Calculated properties

BLYP gives the (101) surface plane of CoTi2 (I4/mmm) (11.3 Å thick layer) a workfunction of 2.22 eV.
HSEsol gives the (110) surface plane of ZnScMg2 (P4mm) (8.9 Å thick layer) a workfunction of 3.68 eV.
r²SCAN gives the (11-20) surface of TaVN (P3m1) (6.0 Å film) a workfunction of 3.65 eV.
PBEsol predicts that the (001) surface of La4Zn2O (I4/mmm) (21.8 Å film) has a workfunction of 2.29 eV.